crystal & case & theory & remark & result \\
\hline
non-crystalline In-Ga oxide of metal composition In:Ga = 1:1 & Ga atom (with a share of the trapped electrons; neighbours O at 1.86, 1.88 and 1.89 Å; nearest metal Ga at 2.45 Å; 1.58 Å from the defect) at an O vacancy (charge 0; the missing O was bonded to 1 In and 2 Ga; nearest metals Ga at 1.4 Å, Ga at 1.6 Å, In at 2.6 Å, In at 3.8 Å and In at 3.9 Å) & r²SCAN & not checked against measurements; a learned potential made the glass; with the core hole its sign may differ & initial-state contribution to the Ga 1s binding energy shift from the average over Ga atoms in the defect-free film -0.02 eV; defect-induced initial-state shift in the Ga 1s binding energy of the same atom 0.37 eV \\
low-density amorphous structure of InGaZnO₄ at 5.24 grams per cubic centimetre & Ga atom (bonded to 4 O; 3.88 Å from the defect) at interstitial H (charge +1; as a hydroxyl; nearest metals Ga at 2.3 Å, Zn at 2.6 Å, In at 2.6 Å, Zn at 3.1 Å and Zn at 3.4 Å) & r²SCAN & not checked against measurements; a learned potential made the glass; without the cell's charged background, about 0.2 eV higher per unit of positive charge; with the core hole its sign may differ & initial-state contribution to the Ga 1s binding energy shift from the average over Ga atoms in the defect-free film -0.01 eV; defect-induced initial-state shift in the Ga 1s binding energy of the same atom 0.06 eV \\
amorphous In-Ga-Zn-O (In:Ga:Zn = 1:3:6) & Ga atom (bonded to 4 O; 3.70 Å from the defect) at an O vacancy holding two H (charge 0; as two H on metals; the missing O was bonded to 1 Ga and 3 Zn; nearest metals Ga at 1.9 Å, Zn at 2.0 Å, Zn at 2.0 Å, Zn at 2.3 Å and Ga at 3.4 Å) & r²SCAN & not checked against measurements; a learned potential made the glass; with the core hole its sign may differ & initial-state contribution to the Ga 1s binding energy shift from the average over Ga atoms in the defect-free film -0.09 eV; defect-induced initial-state shift in the Ga 1s binding energy of the same atom 0.07 eV \\
amorphous In-Ga-Zn-O (In:Ga:Zn = 3:2:1) & Ga atom (bonded to 4 O; 2.40 Å from the defect) at interstitial H (charge +1; as a hydroxyl; nearest metals Ga at 2.4 Å, Ga at 2.7 Å, In at 2.8 Å, Ga at 3.1 Å and Ga at 3.4 Å) & r²SCAN & not checked against measurements; a learned potential made the glass; without the cell's charged background, about 0.2 eV higher per unit of positive charge; with the core hole its sign may differ & initial-state contribution to the Ga 1s binding energy shift from the average over Ga atoms in the defect-free film 0.10 eV; defect-induced initial-state shift in the Ga 1s binding energy of the same atom 0.14 eV \\
Ga₂O₃ in the amorphous phase & Ga atom (bonded to 5 O; 3.05 Å from the defect) at an O vacancy holding one H (charge +1; as H on metal; the missing O was bonded to 3 Ga; nearest metals Ga at 1.8 Å, Ga at 2.0 Å, Ga at 2.3 Å, Ga at 3.1 Å and Ga at 3.2 Å) & r²SCAN & not checked against measurements; a learned potential made the glass; without the cell's charged background, about 0.2 eV higher per unit of positive charge; with the core hole its sign may differ & initial-state contribution to the Ga 1s binding energy shift from the average over Ga atoms in the defect-free film 0.34 eV; defect-induced initial-state shift in the Ga 1s binding energy of the same atom 0.21 eV \\
amorphous Ga-Zn oxide (Ga:Zn = 2:1) & Ga atom (bonded to 4 O; 2.80 Å from the defect) at an O vacancy holding two H (charge +2; as one H on metal and a hydroxyl; the missing O was bonded to 3 Ga; nearest metals Ga at 1.6 Å, Ga at 2.0 Å, Ga at 2.3 Å, Zn at 3.1 Å and Ga at 3.2 Å) & r²SCAN & not checked against measurements; a learned potential made the glass; without the cell's charged background, about 0.2 eV higher per unit of positive charge; with the core hole its sign may differ & initial-state contribution to the Ga 1s binding energy shift from the average over Ga atoms in the defect-free film 0.63 eV; defect-induced initial-state shift in the Ga 1s binding energy of the same atom 0.38 eV \\
amorphous In-Ga-Zn oxide (In:Ga:Zn = 2:1:2) & Ga atom (neighbours O at 1.85, 1.87, 1.94, 1.98 and 1.98 Å; nearest metal Ga at 2.81 Å; 2.54 Å from the defect) at interstitial H (charge +1; as a hydroxyl; nearest metals Ga at 2.3 Å, Ga at 2.5 Å, Zn at 2.7 Å, Ga at 3.3 Å and In at 3.3 Å) & r²SCAN & not checked against measurements; a learned potential made the glass; includes a lasting rearrangement of the glass; without the cell's charged background, about 0.2 eV higher per unit of positive charge; with the core hole its sign may differ & initial-state contribution to the Ga 1s binding energy shift from the average over Ga atoms in the defect-free film 0.05 eV; defect-induced initial-state shift in the Ga 1s binding energy of the same atom 0.30 eV \\
amorphous In-Ga oxide (In:Ga = 1:5) & Ga atom (bonded to 4 O; 3.86 Å from the defect) at an O vacancy holding one H (charge -1; as H on metal; the missing O was bonded to 3 Ga; nearest metals Ga at 1.6 Å, In at 1.8 Å, Ga at 2.1 Å, Ga at 3.1 Å and Ga at 3.4 Å) & r²SCAN & not checked against measurements; a learned potential made the glass; metals trap two of the electrons, and in HSE06 such forms are almost never as stable as charge +1; without the cell's charged background, about 0.2 eV higher per unit of positive charge; with the core hole its sign may differ & initial-state contribution to the Ga 1s binding energy shift from the average over Ga atoms in the defect-free film 0.35 eV; defect-induced initial-state shift in the Ga 1s binding energy of the same atom 0.10 eV \\
non-crystalline Ga-Zn oxide of metal composition Ga:Zn = 1:1 & Ga atom (bonded to 5 O; to 4 O without the defect; 2.39 Å from the defect) at an O vacancy holding two H (charge +2; as one H on metal and a hydroxyl; the missing O was bonded to 2 Ga and 2 Zn; nearest metals Ga at 1.8 Å, Zn at 2.6 Å, Zn at 2.9 Å, Ga at 3.0 Å and Zn at 3.1 Å) & r²SCAN & not checked against measurements; a learned potential made the glass; without the cell's charged background, about 0.2 eV higher per unit of positive charge; with the core hole its sign may differ & initial-state contribution to the Ga 1s binding energy shift from the average over Ga atoms in the defect-free film 0.04 eV; defect-induced initial-state shift in the Ga 1s binding energy of the same atom 0.36 eV \\
amorphous In-Ga-Zn-O (In:Ga:Zn = 2:1:3) & Ga atom (bonded to 5 O; to 4 O without the defect; 3.83 Å from the defect) at an O vacancy holding one H (charge -1; as H on metal; the missing O was bonded to 2 In and 2 Zn; nearest metals Zn at 1.9 Å, In at 1.9 Å, Zn at 2.3 Å, In at 2.6 Å and Zn at 3.7 Å) & r²SCAN & not checked against measurements; a learned potential made the glass; it may ionize in a larger cell; metals trap two of the electrons, and in HSE06 such forms are almost never as stable as charge +1; without the cell's charged background, about 0.2 eV higher per unit of positive charge; with the core hole its sign may differ & initial-state contribution to the Ga 1s binding energy shift from the average over Ga atoms in the defect-free film -0.32 eV; defect-induced initial-state shift in the Ga 1s binding energy of the same atom -0.22 eV \\
non-crystalline Ga-Zn oxide of metal composition Ga:Zn = 5:1 & Ga atom (bonded to 4 O; 3.77 Å from the defect) at interstitial H (charge +1; as a hydroxyl; nearest metals Zn at 2.4 Å, Ga at 2.6 Å, Ga at 2.6 Å, Zn at 2.8 Å and Zn at 2.8 Å) & r²SCAN & not checked against measurements; a learned potential made the glass; without the cell's charged background, about 0.2 eV higher per unit of positive charge; with the core hole its sign may differ & initial-state contribution to the Ga 1s binding energy shift from the average over Ga atoms in the defect-free film 0.24 eV; defect-induced initial-state shift in the Ga 1s binding energy of the same atom 0.16 eV \\
amorphous In-Ga-Zn-O (In:Ga:Zn = 2:3:1) & Ga atom (bonded to 4 O; to 5 O without the defect; 2.49 Å from the defect) at an O vacancy (charge 0; the missing O was bonded to 1 In and 2 Ga; nearest metals In at 1.4 Å, Ga at 2.0 Å, Ga at 2.5 Å, Zn at 3.5 Å and Ga at 3.5 Å) & r²SCAN & not checked against measurements; a learned potential made the glass; with the core hole its sign may differ & initial-state contribution to the Ga 1s binding energy shift from the average over Ga atoms in the defect-free film -0.25 eV; defect-induced initial-state shift in the Ga 1s binding energy of the same atom 0.20 eV \\
amorphous In-Ga-Zn oxide (In:Ga:Zn = 1:2:1) & Ga atom (bonded to 5 O and 1 H; to 5 O without the defect; 1.86 Å from the defect) at interstitial H (charge -1; as H on metal; nearest metals Zn at 1.7 Å, Ga at 1.9 Å, Ga at 2.5 Å, Ga at 2.8 Å and Zn at 3.1 Å) & r²SCAN & not checked against measurements; a learned potential made the glass; usually not the lowest form at this charge; includes a lasting rearrangement of the glass; without the cell's charged background, about 0.2 eV higher per unit of positive charge; with the core hole its sign may differ & initial-state contribution to the Ga 1s binding energy shift from the average over Ga atoms in the defect-free film 0.00 eV; defect-induced initial-state shift in the Ga 1s binding energy of the same atom -0.24 eV \\
amorphous In-Ga-Zn oxide (In:Ga:Zn = 1:3:2) & Ga atom (bonded to 5 O; 1.99 Å from the defect) at an O vacancy holding one H (charge -1; as H on metal; the missing O was bonded to 1 Ga and 3 Zn; nearest metals Ga at 1.6 Å, Zn at 1.6 Å, Ga at 2.0 Å, Ga at 3.2 Å and Ga at 3.3 Å) & r²SCAN & not checked against measurements; a learned potential made the glass; it may ionize in a larger cell; metals trap two of the electrons, and in HSE06 such forms are almost never as stable as charge +1; without the cell's charged background, about 0.2 eV higher per unit of positive charge; with the core hole its sign may differ & initial-state contribution to the Ga 1s binding energy shift from the average over Ga atoms in the defect-free film -0.22 eV; defect-induced initial-state shift in the Ga 1s binding energy of the same atom -0.25 eV \\
amorphous In-Ga-Zn oxide (In:Ga:Zn = 3:1:2) & Ga atom (bonded to 5 O; 3.18 Å from the defect) at an O vacancy holding one H (charge +1; as H on metal; the missing O was bonded to 2 In and 1 Ga; nearest metals In at 2.0 Å, In at 2.4 Å, Ga at 2.4 Å, Ga at 3.2 Å and Zn at 3.5 Å) & r²SCAN & not checked against measurements; a learned potential made the glass; without the cell's charged background, about 0.2 eV higher per unit of positive charge; with the core hole its sign may differ & initial-state contribution to the Ga 1s binding energy shift from the average over Ga atoms in the defect-free film 0.41 eV; defect-induced initial-state shift in the Ga 1s binding energy of the same atom 0.09 eV \\
amorphous In-Ga-Zn-O (In:Ga:Zn = 1:1:2) & Ga atom (bonded to 4 O; 3.88 Å from the defect) at an O vacancy holding one H (charge +1; as H on metal; the missing O was bonded to 1 In and 2 Zn; nearest metals Zn at 1.8 Å, In at 2.0 Å, Zn at 2.8 Å, Zn at 2.9 Å and Zn at 3.0 Å) & r²SCAN & not checked against measurements; a learned potential made the glass; without the cell's charged background, about 0.2 eV higher per unit of positive charge; with the core hole its sign may differ & initial-state contribution to the Ga 1s binding energy shift from the average over Ga atoms in the defect-free film 0.09 eV; defect-induced initial-state shift in the Ga 1s binding energy of the same atom -0.03 eV \\
non-crystalline In-Ga oxide of metal composition In:Ga = 1:2 & Ga atom (bonded to 4 O and 1 H; to 5 O without the defect; 1.80 Å from the defect) at an O vacancy holding one H (charge -1; as H on metal; the missing O was bonded to 4 Ga; nearest metals Ga at 1.7 Å, Ga at 2.0 Å, Ga at 2.2 Å, Ga at 2.2 Å and Ga at 3.3 Å) & r²SCAN & not checked against measurements; a learned potential made the glass; it may ionize in a larger cell; metals trap two of the electrons, and in HSE06 such forms are almost never as stable as charge +1; without the cell's charged background, about 0.2 eV higher per unit of positive charge; with the core hole its sign may differ & initial-state contribution to the Ga 1s binding energy shift from the average over Ga atoms in the defect-free film 0.58 eV; defect-induced initial-state shift in the Ga 1s binding energy of the same atom 0.52 eV \\
amorphous In-Ga-Zn oxide (In:Ga:Zn = 4:2:3) & Ga atom (neighbours O at 1.80, 1.83, 1.85 and 1.86 Å; nearest metal Ga at 2.97 Å), defect-free, quenched sample 5 & r²SCAN & not checked against measurements; a learned potential made the glass & initial-state contribution to the Ga 1s binding energy shift from the average over Ga atoms in the defect-free film -0.62 eV \\
non-crystalline In-Ga oxide of metal composition In:Ga = 3:1 & Ga atom (with a share of the trapped electrons; neighbours O at 1.83, 1.91 and 1.93 Å; nearest metal In at 2.75 Å; 2.83 Å from the defect) at interstitial H (charge -1; as a hydroxyl; nearest metals In at 2.6 Å, Ga at 2.8 Å, Ga at 2.8 Å, In at 2.9 Å and Ga at 3.0 Å) & r²SCAN & not checked against measurements; a learned potential made the glass; it may ionize in a larger cell; metals trap two of the electrons, and in HSE06 such forms are almost never as stable as charge +1; without the cell's charged background, about 0.2 eV higher per unit of positive charge; with the core hole its sign may differ & initial-state contribution to the Ga 1s binding energy shift from the average over Ga atoms in the defect-free film 0.20 eV; defect-induced initial-state shift in the Ga 1s binding energy of the same atom -0.14 eV \\
amorphous In-Ga-Zn-O (In:Ga:Zn = 5:1:3) & Ga atom (bonded to 4 O; 3.72 Å from the defect) at an O vacancy holding one H (charge -1; as H on metal; the missing O was bonded to 2 In, 1 Ga and 1 Zn; nearest metals Ga at 2.0 Å, In at 2.2 Å, In at 2.2 Å, Zn at 2.3 Å and In at 3.4 Å) & r²SCAN & not checked against measurements; a learned potential made the glass; it may ionize in a larger cell; metals trap two of the electrons, and in HSE06 such forms are almost never as stable as charge +1; without the cell's charged background, about 0.2 eV higher per unit of positive charge; with the core hole its sign may differ & initial-state contribution to the Ga 1s binding energy shift from the average over Ga atoms in the defect-free film 0.30 eV; defect-induced initial-state shift in the Ga 1s binding energy of the same atom -0.01 eV \\
amorphous In-Ga-Zn-O (In:Ga:Zn = 2:2:1) & Ga atom (bonded to 4 O; 2.61 Å from the defect) at interstitial H (charge +1; as a hydroxyl; nearest metals In at 2.3 Å, Ga at 2.6 Å, In at 2.6 Å, In at 2.7 Å and Ga at 2.9 Å) & r²SCAN & not checked against measurements; a learned potential made the glass; without the cell's charged background, about 0.2 eV higher per unit of positive charge; with the core hole its sign may differ & initial-state contribution to the Ga 1s binding energy shift from the average over Ga atoms in the defect-free film 0.04 eV; defect-induced initial-state shift in the Ga 1s binding energy of the same atom 0.00 eV \\
amorphous In-Ga-Zn-O (In:Ga:Zn = 1:4:1) & Ga atom (neighbours O at 1.83, 1.85, 1.87 and 1.89 Å; nearest metal Zn at 3.06 Å), pristine, quenched model 2 & r²SCAN & not checked against measurements; a learned potential made the glass & initial-state contribution to the Ga 1s binding energy shift from the average over Ga atoms in the defect-free film -0.02 eV \\